missing O atom near the interface of Al₂O₃ with 4H-SiC(0001), Al₂O₃/4H-SiC interface #1 (Si-face, (0001)), 2.9 Å on the amorphous Al₂O₃ side, bonded to 3 Al | hybrid DFT (HSE06) (remark: one site in one model; this method missed its lab check) | isotropic hyperfine coupling constant A_iso of the 27Al nucleus with the most spin density, charge state +1: 572.2 MHz